With GGA-PBE, we obtain for ordered Cd0.8Zn0.2Te (Imm2) a volume of 34 Å^3/atom.